{"formula": "amorphous Si0.5La0.35B0.15O1.07N0.46", "xc": "r²SCAN with HSE06's shift", "remark": "a learned potential made the glass", "n(633 nm)": 1.899}
{"formula": "amorphous Si0.65H0.35 (mass density 2.253 g cm⁻³)", "xc": "r²SCAN with HSE06's shift", "remark": "a learned potential made the glass; this method failed a lab check: refractive index", "n(633 nm)": 3.785}
{"formula": "amorphous H45C20B19N16 at 1.889 g/cm³", "xc": "r²SCAN with HSE06's shift", "remark": "a learned potential made the glass; this method failed a lab check: refractive index", "n(633 nm)": 1.997}
{"formula": "amorphous Si0.63La0.37O1.1N0.47", "xc": "r²SCAN with HSE06's shift", "remark": "a learned potential made the glass", "n(633 nm)": 1.895}
{"formula": "amorphous ZnO-GeO2-In2O3 (molar ratio 70.1:26.8:3.1)", "xc": "r²SCAN with HSE06's shift", "remark": "a learned potential made the glass", "n(633 nm)": 1.922}
{"formula": "amorphous SiO2-La2O3-CaO (molar ratio 64.2:23.5:12.3)", "xc": "r²SCAN with HSE06's shift", "remark": "a learned potential made the glass", "n(633 nm)": 1.772}
{"formula": "amorphous Si26.4B5.4La3.9O59.1N5.1", "xc": "r²SCAN with HSE06's shift", "remark": "a learned potential made the glass", "n(633 nm)": 1.589}
{"formula": "amorphous In2O3-ZnO-SnO2-WO3 (molar ratio 29.9:33.8:29.9:6.5)", "xc": "r²SCAN with HSE06's shift", "remark": "a learned potential made the glass", "n(633 nm)": 2.087}
{"formula": "amorphous C44N10Si46 (mass density 2.823 g cm⁻³)", "xc": "r²SCAN with HSE06's shift", "remark": "a learned potential made the glass; this method failed a lab check: refractive index", "n(633 nm)": 2.662}
{"formula": "amorphous N38H30B17Si15 at 2.367 g/cm³", "xc": "r²SCAN with HSE06's shift", "remark": "a learned potential made the glass; this method failed a lab check: refractive index", "n(633 nm)": 2.000}
{"formula": "amorphous H50C30Si12O8 at 2.108 g/cm³", "xc": "r²SCAN with HSE06's shift", "remark": "a learned potential made the glass; this method failed a lab check: refractive index", "n(633 nm)": 1.957}
{"formula": "amorphous Si0.6La0.4O1.2N0.4", "xc": "r²SCAN with HSE06's shift", "remark": "a learned potential made the glass", "n(633 nm)": 1.884}
{"formula": "amorphous ZnO-Ga2O3-WO3 (molar ratio 83:6.4:10.6)", "xc": "r²SCAN with HSE06's shift", "remark": "a learned potential made the glass", "n(633 nm)": 2.029}
{"formula": "amorphous C95B5 at 3.399 g/cm³", "xc": "r²SCAN with HSE06's shift", "remark": "a learned potential made the glass; this method failed a lab check: refractive index", "n(633 nm)": 2.626}
{"formula": "amorphous In2O3/Ga2O3-doped ZnO (15.2 mol% In2O3 and 6.1 mol% Ga2O3)", "xc": "r²SCAN with HSE06's shift", "remark": "a learned potential made the glass", "n(633 nm)": 2.098}
{"formula": "amorphous Si70N30 at 2.320 g/cm³", "xc": "r²SCAN with HSE06's shift", "remark": "a learned potential made the glass; this method failed a lab check: refractive index", "n(633 nm)": 3.428}
{"formula": "amorphous H40C35Si25 at 2.067 g/cm³", "xc": "r²SCAN with HSE06's shift", "remark": "a learned potential made the glass; this method failed a lab check: refractive index", "n(633 nm)": 2.129}
{"formula": "amorphous Zn60Ge23Hf17 oxide", "xc": "r²SCAN with HSE06's shift", "remark": "a learned potential made the glass", "n(633 nm)": 1.957}
{"formula": "amorphous Zn70In20Mg10 oxide", "xc": "r²SCAN with HSE06's shift", "remark": "a learned potential made the glass", "n(633 nm)": 2.091}
{"formula": "amorphous H45C25Si20O10 (mass density 2.290 g cm⁻³)", "xc": "r²SCAN with HSE06's shift", "remark": "a learned potential made the glass; this method failed a lab check: refractive index", "n(633 nm)": 1.980}
{"formula": "amorphous In2O3-doped ZnO (20.5 mol% In2O3)", "xc": "r²SCAN with HSE06's shift", "remark": "a learned potential made the glass", "n(633 nm)": 2.172}
{"formula": "amorphous SiO2-La2O3-MgO (molar ratio 65.5:21.2:13.3)", "xc": "r²SCAN with HSE06's shift", "remark": "a learned potential made the glass", "n(633 nm)": 1.738}
{"formula": "amorphous ZnO-HfO2-In2O3 (molar ratio 79.4:14.8:5.8)", "xc": "r²SCAN with HSE06's shift", "remark": "a learned potential made the glass", "n(633 nm)": 2.062}
{"formula": "amorphous Zn79Si21 oxide", "xc": "r²SCAN with HSE06's shift", "remark": "a learned potential made the glass", "n(633 nm)": 1.854}